## m-HfO2, La-Cu pair (La_Hf–Cu_i), overall spin moment 0 μB when the defect charge is +2, 1 μB when it is +1, metastable arrangement when it is +1
HISS results
remark: the host also self-traps holes; such barriers missed their lab check, and real ones can be far lower
classical hole-capture energy barrier from the crossing of the configuration-coordinate curves, initial charge +1: 0.00 eV
nonradiative hole capture barrier in the Marcus approximation, charge state +1 before capture: 0.00 eV

## beta-Ga2O3 (C2/m), interstitial H next to interstitial O, net spin 1 μB at charge 0 and 0 μB at charge -1, in a metastable form at charge 0
HISS results
remark: one charge is never the lowest (negative U); such barriers missed their lab check, and real ones can be far lower
classical barrier for electron capture at charge state 0 (configuration-coordinate diagram): 0.04 eV
non-radiative electron-capture barrier by Marcus theory, starting from charge state 0: 0.10 eV

## HfZrO4 (Pc), vacancy of O next to interstitial H, on the O site with 1 Hf + 2 Zr neighbours at a mean 2.11 Å, net spin 0 μB at charge +1 and 1 μB at charge 0
DFT (r2SCAN) results
remark: one charge is never the lowest (negative U); the host also self-traps holes; such barriers missed their lab check, and real ones can be far lower
classical hole-capture energy barrier from the crossing of the configuration-coordinate curves, initial charge 0: 2.40 eV

## 4H-SiC, vacancy-F pair (Va_Si–F_i), at the h site of Si, total magnetic moment 1 μ_B for q = 0 and 2 μ_B for q = -1
hybrid DFT (HSE06) results
remark: the spin is unsure; may be a broken-symmetry spin state; from an extrapolated curve; such barriers missed their lab check, and real ones can be far lower
classical hole-capture energy barrier from the crossing of the configuration-coordinate curves, initial charge -1: 1.47 eV

## ZnGaInO4 (P2/m), Mg-N pair (Mg_Zn–N_O), cation-ordered structure, O site coordinated by 2 Ga + 2 Zn (mean distance 2.03 Å), total magnetic moment 1 μB for q = 0 and 0 μB for q = -1
hybrid DFT (HSE06) results
remark: the pair isn't bound at some charges; such barriers missed their lab check, and real ones can be far lower
classical barrier for electron capture at charge state 0 (configuration-coordinate diagram): 0.01 eV
non-radiative electron-capture barrier by Marcus theory, starting from charge state 0: 0.01 eV
classical hole-capture energy barrier from the crossing of the configuration-coordinate curves, initial charge -1: 0.25 eV
nonradiative hole capture barrier in the Marcus approximation, charge state -1 before capture: 0.16 eV

## α-quartz SiO2 (P3221), Ge-vacancy pair (Ge_Si–Va_O), total magnetic moment 0 μB for q = +2 and 1 μB for q = +1
HISS results
remark: one charge is never the lowest (negative U); an unsure charge correction; the carrier changes its orbital on the way; one vibration describes it poorly; from an extrapolated curve; such barriers missed their lab check, and real ones can be far lower
classical barrier for electron capture at charge state +2 (configuration-coordinate diagram): 0.46 eV

## α-Al2O3 (R-3c), Nb on Al's site, net spin 0 μB at charge +2 and 1 μB at charge +1
DD-r2SCAN results
remark: such barriers missed their lab check, and real ones can be far lower
classical hole-capture energy barrier from the crossing of the configuration-coordinate curves, initial charge +1: 2.21 eV
nonradiative hole capture barrier in the Marcus approximation, charge state +1 before capture: 1.84 eV

## MgO, O-site C (C_O), total magnetic moment 2 μB for q = 0 and 1 μB for q = -1
DD-r2SCAN results
remark: from an extrapolated curve; such barriers missed their lab check, and real ones can be far lower
classical barrier for electron capture at charge state 0 (configuration-coordinate diagram): 1.12 eV
non-radiative electron-capture barrier by Marcus theory, starting from charge state 0: 1.13 eV

## β-Si3N4 (P63/m), O-vacancy pair (O_N–Va_N), first N site 3-coordinate by Si, mean 1.73 Å, second N site 3-coordinate by Si, mean 1.74 Å, spin-only moments 0 μB (charge 0) and 1 μB (charge -1), charge -1 in a higher-lying local minimum
hybrid DFT (HSE06) results
remark: from an extrapolated curve; such barriers missed their lab check, and real ones can be far lower
classical barrier for electron capture at charge state 0 (configuration-coordinate diagram): 0.05 eV

## AlN, vacancy-vacancy pair (Va_Al–Va_N), overall spin moment 1 μB when the defect charge is +3, 0 μB when it is +2, metastable arrangement when it is +2
DFT (r2SCAN) results
remark: the spin is unsure; may be a broken-symmetry spin state; one charge would lose its carrier to a band; such barriers missed their lab check, and real ones can be far lower
classical hole-capture energy barrier from the crossing of the configuration-coordinate curves, initial charge +2: 0.26 eV
nonradiative hole capture barrier in the Marcus approximation, charge state +2 before capture: 0.26 eV

## rutile TiO2, Ti-site Mn (Mn_Ti), total magnetic moment 4 μB for q = -1 and 5 μB for q = -2
HISS results
remark: depends on the cell's size; such barriers missed their lab check, and real ones can be far lower
classical barrier for electron capture at charge state -1 (configuration-coordinate diagram): 0.00 eV
non-radiative electron-capture barrier by Marcus theory, starting from charge state -1: 0.00 eV

## GaN, Ca-vacancy pair (Ca_Ga–Va_Ga), total magnetic moment 2 μB for q = +2 and 1 μB for q = +1
HISS results
remark: the same atoms are lower as another defect; from an extrapolated curve; such barriers missed their lab check, and real ones can be far lower
classical barrier for electron capture at charge state +2 (configuration-coordinate diagram): 1.81 eV

## monoclinic ZrO2, Zr-site Ir (Ir_Zr), total magnetic moment 4 μB for q = +3 and 3 μB for q = +2
DFT (r2SCAN) results
remark: the spin is unsure; one charge would lose its carrier to a band; the host also self-traps holes; from an extrapolated curve; such barriers missed their lab check, and real ones can be far lower
classical hole-capture energy barrier from the crossing of the configuration-coordinate curves, initial charge +2: 0.40 eV
nonradiative hole capture barrier in the Marcus approximation, charge state +2 before capture: 0.40 eV

## Si, Ga-Ga pair (Ga_Si–Ga_Si), total magnetic moment 1 μB for q = -1 and 0 μB for q = -2
HISS results
remark: the pair isn't bound at some charges; from an extrapolated curve; such barriers missed their lab check, and real ones can be far lower
classical hole-capture energy barrier from the crossing of the configuration-coordinate curves, initial charge -2: 1.84 eV

## GaAs, interstitial Fe atom (Fe_i), overall spin moment 4 μB when the defect charge is +2, 3 μB when it is +1, metastable arrangement when it is +1
DD-r2SCAN results
remark: from an extrapolated curve; such barriers missed their lab check, and real ones can be far lower
classical barrier for electron capture at charge state +2 (configuration-coordinate diagram): 1.24 eV
classical hole-capture energy barrier from the crossing of the configuration-coordinate curves, initial charge +1: 0.05 eV